Calculated properties

InPd9Mg2 (space group P4/mmm, no. 123), In-site Al, 1 in every 4 substituted
functional: PET-OMat-S (machine-learned potential)
substitution energy: -0.65 eV

SnSc3 (space group Pm-3m, no. 221)
functional: rev-vdW-DF2
remark: doubtful: it includes the strain energy of another functional's geometry
enthalpy of formation: -0.44 eV per atom